Calculated properties

Within HSEsol, TiPt2CuAl2 (110) [P2/m] (11.3 Å thin film) is found to have an electronic DOS in a window of about ±0.2 eV centered on the Fermi energy of 0.329 states/eV per atom.

Within PBEsol, Zr2FeIn (110) [P4/mmm] (11.1 Å thin film) is found to have an electronic DOS in a window of about ±0.2 eV centered on the Fermi energy of 0.774 states/eV per atom and a largest on-site spin moment of 0.000 μ_B.

Within HSE12s, Y4Au3Zn (110) [P4/mmm] (7.5 Å thin film) (remark: doubtful) is found to have an electronic DOS in a window of about ±0.2 eV centered on the Fermi energy of 0.723 states/eV per atom.

InGeTe2 [R-3m] was studied in MS-PBEl, where its electronic DOS in a window of about ±0.2 eV centered on the Fermi energy equals 0.413 states/eV per atom and its mean Fermi velocity ⟨vF⟩ equals 7.530 10⁵ m/s.

Within HSE06, Au4GaSnSb2 (100) [I4/mmm] (5.6 Å thin film) (remark: doubtful) is found to have an electronic DOS in a window of about ±0.2 eV centered on the Fermi energy of 0.466 states/eV per atom.

The (010) surface of Au6In3Sb2 [P21/c] (11.3 Å film) was studied in PBEsol (remark: doubtful), where its electronic DOS in a window of about ±0.2 eV centered on the Fermi energy equals 0.309 states/eV per atom.

LuCuSi (11-20) [P6_3/mmc] (6.1 Å thin film) was studied in r²SCAN+SOC, where its electronic DOS in a window of about ±0.2 eV centered on the Fermi energy equals 0.776 states/eV per atom.

Within r²SCAN, the (110) surface of VNi2Ga [Fm-3m] (6.1 Å film) is found to have an electronic DOS in a window of about ±0.2 eV centered on the Fermi energy of 1.086 states/eV per atom.

Within LDA, TiMnSb [P6_3/mmc] (remark: doubtful) is found to have an electronic DOS in a window of about ±0.2 eV centered on the Fermi energy of 1.044 states/eV per atom, a degree of spin polarisation around EF of -27.72 % and a largest on-site spin moment of 2.857 μ_B.

Within HSE06, Zr2PdH2 (100) [I4/mmm] (9.5 Å thin film) is found to have an electronic DOS in a window of about ±0.2 eV centered on the Fermi energy of 0.601 states/eV per atom.

Within HSE06, a (110) film of Sc2CuS (about 10 Å thick (on the ordered crystal's own axes)) is found to have an electronic DOS in a window of about ±0.2 eV centered on the Fermi energy of 0.481 states/eV per atom.

Within PBEsol, Ag5Se (10-10) [P-62m] (8.7 Å thin film) (remark: doubtful) is found to have an electronic DOS in a window of about ±0.2 eV centered on the Fermi energy of 0.234 states/eV per atom.

The (11-20) surface of MgYNi2Ga2 [P-3m1] (8.3 Å film) was studied in MS-B86bl, where its electronic DOS in a window of about ±0.2 eV centered on the Fermi energy equals 0.610 states/eV per atom.

MgYPt2 (110) [Fm-3m] (7.0 Å thin film) was studied in HSE06 (remark: doubtful), where its electronic DOS in a window of about ±0.2 eV centered on the Fermi energy equals 0.210 states/eV per atom.

PdNiAu6 [I4/mmm] was studied in HISS, where its electronic DOS in a window of about ±0.2 eV centered on the Fermi energy equals 0.264 states/eV per atom.

Au3Ag2Zn2 (001) [C2/m] (6.3 Å thin film) was studied in r²SCAN+D3(BJ)-ATM+SOC (remark: doubtful), where its electronic DOS in a window of about ±0.2 eV centered on the Fermi energy equals 0.376 states/eV per atom.

Within r²SCAN, Y5Cu4Ga [P4/mmm] is found to have an electronic DOS in a window of about ±0.2 eV centered on the Fermi energy of 0.570 states/eV per atom.

A (100) film of IrSn4 (about 13 Å thick, with Pb for the outermost Sn) was studied in r²SCAN (remark: doubtful), where its electronic DOS in a window of about ±0.2 eV centered on the Fermi energy equals 0.527 states/eV per atom.

Within LDA, Mg4RhNi (110) [P4/mmm] (11.0 Å thin film) is found to have an electronic DOS in a window of about ±0.2 eV centered on the Fermi energy of 0.468 states/eV per atom.

The (110) surface of Ti3Ta2Ru4Co [P4mm] (8.6 Å film) was studied in HSE06, where its electronic DOS in a window of about ±0.2 eV centered on the Fermi energy equals 0.416 states/eV per atom.

The (001) surface of Mg2Si [Pnma] (4.0 Å film) was studied in optB86b-vdW, where its electronic DOS in a window of about ±0.2 eV centered on the Fermi energy equals 0.099 states/eV per atom.

The (11-20) surface of Ca2MgIn6 [P-3m1] (9.6 Å film) was studied in r²SCAN+SOC, where its electronic DOS in a window of about ±0.2 eV centered on the Fermi energy equals 0.513 states/eV per atom.

Within r²SCAN, the (110) surface of CoSn4 [Ccce] (8.2 Å film) is found to have an electronic DOS in a window of about ±0.2 eV centered on the Fermi energy of 0.616 states/eV per atom.

VMo2 [I4/mmm] was studied in r²SCAN+SOC, where its electronic DOS in a window of about ±0.2 eV centered on the Fermi energy equals 0.484 states/eV per atom.

Within MVS, the (110) surface of Zr2Ni2In [Cmmm] (15.0 Å film) is found to have an electronic DOS in a window of about ±0.2 eV centered on the Fermi energy of 0.812 states/eV per atom.

Within PBEsol+SOC, MnFe2CoPt2 [P4mm] (remark: doubtful) is found to have an electronic DOS in a window of about ±0.2 eV centered on the Fermi energy of 1.164 states/eV per atom, a largest on-site spin moment of 2.730 μ_B and a magnitude of the largest atomic orbital magnetic moment of 0.059 μ_B.

A (001)-cut slab of SrCa4Au2 (approximately 8 Å thick, indexed in the ordered unit cell, with Ba on the outermost Ca sites) was studied in PBEsol, where its electronic DOS in a window of about ±0.2 eV centered on the Fermi energy equals 0.848 states/eV per atom.

Within PBEsol, Mg4La2PtPd (010) [Amm2] (4.3 Å thin film) (remark: doubtful) is found to have an electronic DOS in a window of about ±0.2 eV centered on the Fermi energy of 0.658 states/eV per atom.

Within vdW-DF2, TaWS3Se [Pm] is found to have an electronic DOS in a window of about ±0.2 eV centered on the Fermi energy of 0.429 states/eV per atom.

A (010)-cut slab of Ni2GaP (approximately 8 Å thick, indexed in the ordered unit cell, with Sb on the outermost P sites) was studied in PBEsol, where its electronic DOS in a window of about ±0.2 eV centered on the Fermi energy equals 0.436 states/eV per atom.

Within LDA, the (100) surface of RhAg2Zn5 [I4/mmm] (3.9 Å film) (remark: doubtful) is found to have an electronic DOS in a window of about ±0.2 eV centered on the Fermi energy of 0.296 states/eV per atom.

Within r²SCAN, Fe9Ge (010) [C2/m] (7.9 Å thin film) is found to have an electronic DOS in a window of about ±0.2 eV centered on the Fermi energy of 0.679 states/eV per atom, a degree of spin polarisation around EF of -45.03 % and a largest on-site spin moment of 2.995 μ_B.